Compound & Space group & Theory & Spin-splitting strength α in the conduction band [eV Å] \\
\hline
cubic K2LiScBr6 & Fm-3m, no. 225 & r²SCAN+SOC & 0.00 \\
cubic Ca6ZrO8 & Fm-3m, no. 225 & r²SCAN+SOC & 0.00 \\